1. GdMgAu₂ (Fm-3m, No. 225): DFT-r2SCAN largest site-resolved magnetic moment 7.09 μB, saturation magnetization 0.00 T, absolute value of the spin polarization at EF 0.0 %, energy of the lowest non-ferromagnetic order relative to the ferromagnetic state -2 meV per magnetic atom